Crystal; Case; Functional; Remark; Change in adsorption energy relative to the clean surface (positive = weaker binding) [eV]
IrF6 adsorbed on Ir(211) with an H precoverage of 5.5 nm⁻²; simulation cell of 1.09 nm² in the surface plane; rev-vdW-DF2; "this method missed its lab check on clean surfaces; an adsorbed state may be short-lived; it binds differently on the clean surface"; 0.86
Ru(acac)2(CO)2 adsorbed on Ru(10-15) precovered with 5.9 O per nm²; 1.69 nm² cell, acac: acetylacetonate; RPBE//rev-vdW-DF2; "the same calculation in rev-vdW-DF2 missed its lab check on clean surfaces; the layer rearranges into a higher form than its reference, and a lower one may exist; an adsorbed state may be short-lived; the search may have missed a lower arrangement of the layer"; 2.01
atomic N adsorbed on Mo(110) precovered with 1.7 ethylbenzene per nm²; 1.75 nm² cell, PhEt: ethylbenzene; r2SCAN+rVV10//rev-vdW-DF2; "the same calculation in rev-vdW-DF2 missed its lab check on clean surfaces; the search may have missed a lower arrangement of the layer; the clean surface's cell may differ in width"; -0.10
SiH2I2* on NbSi2(10-12) (Si-terminated) with 9.1 Cl per nm² pre-adsorbed; simulation cell of 1.53 nm² in the surface plane; r2SCAN+rVV10//rev-vdW-DF2; "the same calculation in rev-vdW-DF2 missed its lab check on clean surfaces; the surface itself rearranges; the layer rearranges into a lower form than its reference; it may split as it lands; an adsorbate has partly split; an adsorbed state may be short-lived; the layer has a lower arrangement that the search missed; the search may have missed a lower arrangement of the layer; may include a further rebuilding of the surface; it binds differently on the clean surface"; 1.21